Calculated properties

C5 Cr1 Mo2 N1 Nb3 (Cm) / r2SCAN meta-GGA (remark: not the ground state; doubtful: it includes the strain energy of another functional's geometry) / ΔH_mix relative to Nb₃Mo₂CrN₆ (C2/m) and Nb₃Mo₂CrC₆ (C2/m) -24.02 meV/atom